First-principles data

Ba₂Nb₅O₉ [No. 123], C dopant on an O site (CO) (site 1 of 4), on 1 of 18 sublattice sites by PBEsol → DOS near E_F (about ±0.4 eV) 0.288 states/eV per atom
La₃ZnN(11-20) [No. 167], thickness t = 3.5 Å by r2SCAN → electron work function 2.60 eV
Ti2FePt [P4/mmm], Sc substituting for Ti, 1 in 16 by r2SCAN+SOC → energy of substitution 0.07 eV
CaCuAl(100) [No. 62], thickness t = 14.0 Å by GAM → DOS near E_F (about ±0.2 eV) 0.471 states/eV per atom